First-principles data

When cubic Cs2GeCl6 in Fm-3m, #225 (under biaxial strain of -1.5% in the (001) plane) is calculated with DFT (PBEsol), the lowest optical phonon at the zone centre (negative if imaginary) is 49.65 cm⁻¹, the mean electronic relative permittivity is 3.042 and the long-wavelength refractive index (mean over directions) is 1.744. In the lab, unstrained Cs2GeCl6 (I1_1, Fm-3m) shows a refractive index of 1.68 (at 589 nm).

When an ultrathin sheet of C (under an in-plane biaxial strain of +1.2%) is calculated with CHGNet 0.3.0 (machine-learned potential), the lowest optical phonon at the zone centre (negative if imaginary) is 488.2 cm⁻¹.

When tetragonal Sn2PbBaO6 in I4mm, #107 (in the unit cell of BaPbTi2O6) is calculated with DFT (PBEsol), the lowest optical phonon at the zone centre (negative if imaginary) is -145.4 cm⁻¹, the mean electronic relative permittivity is 5.179, the long-wavelength refractive index (mean over directions) is 2.276 and the birefringence (extraordinary less ordinary index) is -0.023.

We ran PET-OMat-S (machine-learned potential) on hexagonal AuLa3 in P6_3/mmc, #194 and found that its lowest optical phonon at the zone centre (negative if imaginary) is -56.50 cm⁻¹.

We ran PET-MAD-S 1.6+D3(BJ) (machine-learned potential) on HgCd2SeTe2 in Imm2 and found that its lowest optical phonon at the zone centre (negative if imaginary) is 13.72 cm⁻¹.

When orthorhombic MoTi in Cmmm, #65 (sheared by +3.6% between the [100] and [010] axes) is calculated with DFT (PBEsol), the lowest optical phonon at the zone centre (negative if imaginary) is 174.6 cm⁻¹.

When CuPt-ordered Ga2PAs in R3m is calculated with GFN1-xTB (tight binding), the lowest optical phonon at the zone centre (negative if imaginary) is 58.98 cm⁻¹.

We ran PET-OMat-S (machine-learned potential) on orthorhombic Nb2Ru2ZrN5 in Imm2, #44 and found that its lowest optical phonon at the zone centre (negative if imaginary) is -206.9 cm⁻¹.

We ran SevenNet-0+D3(BJ) (machine-learned potential) on In2SeS in P-6m2 and found that its lowest optical phonon at the zone centre (negative if imaginary) is 20.75 cm⁻¹.

When Pb2TiSiO6 in Fm-3m is calculated with DFT (PBEsol), the lowest optical phonon at the zone centre (negative if imaginary) is 83.87 cm⁻¹, the mean electronic relative permittivity is 7.372, the long-wavelength refractive index (mean over directions) is 2.715 and the birefringence (extraordinary less ordinary index) is 0.000.

We ran MACE-MPA-0 (machine-learned potential) on trigonal Nb2HfCN2 in P3m1, #156 and found that its lowest optical phonon at the zone centre (negative if imaginary) is 81.80 cm⁻¹.

We ran DFT (PBE) on rutile MgF2 in P4_2/mnm, #136 (under biaxial strain of +0.8% in the (001) plane) and found that its lowest optical phonon at the zone centre (negative if imaginary) is 95.84 cm⁻¹ and its mean electronic relative permittivity is 1.968. In experiments on unstrained MgF2 (rutile, P42/mnm), the electronic permittivity is 1.91.

When tetragonal ordered Mg0.5Zn0.5O in P-4m2, #115 ((001) biaxial strain, ε∥ = +2%, ε⊥ = 0) is calculated with DFT (PBE), the lowest optical phonon at the zone centre (negative if imaginary) is 186.5 cm⁻¹ and the mean electronic relative permittivity is 3.840.

When trigonal MoW2 in P-3m1, #164 ((0001) biaxial strain, ε∥ = +3%, ε⊥ = 0) is calculated with DFT (PBE), the lowest optical phonon at the zone centre (negative if imaginary) is 142.3 cm⁻¹.

We ran GFN1-xTB (tight binding) on hexagonal ordered Si0.5Ge0.5 in P-6m2, #187 (under biaxial strain of -1.5% in the (10-10) plane) and found that its lowest optical phonon at the zone centre (negative if imaginary) is 58.05 cm⁻¹.

We ran SevenNet-0 (machine-learned potential) on theta-TaN in P-6m2, #187 (under biaxial strain of -1.5% in the (0001) plane) and found that its lowest optical phonon at the zone centre (negative if imaginary) is 430.6 cm⁻¹.